Simulation summary

- Mg1 S2 Se4 Sr5 (space group #12): HSE (remark: doubtful: it includes the strain energy of another functional's geometry) energy of mixing from Sr5MgS6 and Sr5MgSe6 in the C2/m structure 6.929 meV/atom